According to MACE-MPA-0 (machine-learned potential), In2ScYO6 in P-3m1 has an incompressibility of 151 GPa.
According to GGA-PBEsol, W3CrC2N2 in Fmm2 has an incompressibility of 391 GPa.
At the r²SCAN level, argutite (GeO2) (at 5 GPa) shows an incompressibility of 279 GPa. In experiments on GeO2 (rutile, P42/mnm) at ambient pressure, the bulk modulus is 258 GPa (K' assumed 7).
At the revPBE+D3(BJ) level, Cd5Se4Te in I-4m2 shows an incompressibility of 48 GPa.
According to SevenNet-0 (machine-learned potential), InScO3 in R32 has an incompressibility of 159 GPa.
At the MACE-MPA-0 (machine-learned potential) level, Al2CdO4 in R3m shows an incompressibility of 141 GPa.
According to GGA-PBEsol, CoIrRuTa in Pmmm has an incompressibility of 311 GPa.
According to GGA-PBE, rock salt GaN has an incompressibility of 208 GPa. As measured, it has a bulk modulus of 208 GPa (NaCl type, high-pressure phase, equation-of-state fit, high-pressure X-ray diffraction).
At the PET-OMat-S (machine-learned potential) level, V2Pd2GeSi3 in Pm shows an incompressibility of 142 GPa.
At the MACE-MPA-0 (machine-learned potential) level, Al3Ga2Sb4As in R3m shows an incompressibility of 52 GPa.
At the GFN1-xTB (tight binding) level, InN in P63/mmc shows an incompressibility of 105 GPa. In the lab, InN (wurtzite, P63mc) shows a bulk modulus of 125 GPa (X-ray diffraction).
At the PET-OMat-S (machine-learned potential) level, Zr11MgSi8 in P4/m shows an incompressibility of 122 GPa.
At the GFN1-xTB (tight binding) level, ReMo3S8 in P-6m2 (remark: doubtful: it relaxed to a cell whose proportions differ from the given one's by over 8%) shows an incompressibility of 54 GPa.
According to MACE-MPA-0 (machine-learned potential), InBNSb in P3m1 has an incompressibility of 49 GPa.
According to GGA-PBEsol, PTaO4 in Cmmm has an incompressibility of 281 GPa.
At the GGA-PBEsol level, GeScBiTe4 in Cmme shows an incompressibility of 47 GPa.
According to MACE-MPA-0 (machine-learned potential), Ga2AlScO6 in R3 has an incompressibility of 191 GPa.
At the r²SCAN level, SiSn in Imm2 shows an incompressibility of 63 GPa.
At the LDA level, InNaO in P4/mmm shows an incompressibility of 62 GPa.
According to GGA-PBEsol, rock salt LaP in Fm-3m has an incompressibility of 78 GPa. In the lab, it shows a bulk modulus of 67 GPa.
At the PET-OMAD-S (machine-learned potential) level, V2Si3Ge in Amm2 shows an incompressibility of 167 GPa.
According to PET-OMAD-S+D3(BJ) (machine-learned potential), Ga3Al2P3As2 in R3m has an incompressibility of 79 GPa.
According to PET-MAD-S 1.6 (machine-learned potential), RhLiRb2F6 in P-3m1 has an incompressibility of 30 GPa.
According to GGA-PBE, C15 ScAl2 in Fd-3m has an incompressibility of 88 GPa.